crystal & space group & case & method & remark & surface energy σ [J/m^2] \\
\hline
LiNi$_{3}$AlO$_{5}$ & No. 8 & (201) face & r²SCAN+U & may be polar & 1.32 \\
Ag3Zr2F14 & C2/m & (001) surface & r²SCAN & - & 0.42 \\
V$_{2}$PtC & No. 194 & (10$\bar{1}$0) face & r²SCAN & - & 2.32 \\
RbNi$_{2}$In$_{9}$ & No. 191 & (30$\bar{3}$1) face, NSP calculation & r²SCAN & - & 0.59 \\
Ba$_{2}$ZnSe$_{3}$ & No. 62 & (110) face & r²SCAN+rVV10 & - & 0.63 \\
Ti6PtGa & Pm-3 & (210) surface & r²SCAN & - & 2.00 \\
defect chalcopyrite cadmium thiogallate & No. 82 & (103) face & r²SCAN+rVV10 & - & 0.77 \\
CaSnSe$_{2}$ & No. 123 & (110) face & r²SCAN+rVV10 & - & 0.46 \\
Sc6Te2Se & P-62m & (10-10) surface & r²SCAN & - & 1.00 \\
AgAsO$_{2}$ & No. 4 & (10$\bar{1}$) face & r²SCAN & - & 0.39 \\
Pr$_{5}$Co$_{19}$B$_{6}$ & No. 191 & (10$\bar{1}$1) face & r²SCAN & - & 1.97 \\
KZn2HP2O8 & P-1 & (010) face & r²SCAN & - & 0.44 \\
δ-AuSn & - & (10$\bar{1}$2) face & r²SCAN & - & 0.66 \\
Ni$_{7}$Ge$_{4}$ & No. 44 & (010) face, NSP calculation & r²SCAN & - & 1.58 \\
Zr9S2 & I41/amd & (001) surface & r²SCAN & - & 1.50 \\
NbAs$_{2}$ (niobium diarsenide) & No. 12 & (20$\bar{1}$) face & r²SCAN & - & 1.10 \\